{"compound": "Mo(CO)2(NO)(a) → Mo(CO)2(a) + NO(a) on the molybdenum (110) surface", "method": "rev-vdW-DF2", "remark": "this method missed its lab check; the barrier may be far too high, as the path may not begin at the reactant's lowest pose; no saddle, as the path falls straight to the products", "energy barrier of the proposed pathway from the adsorbed reactant [eV]": 0.47}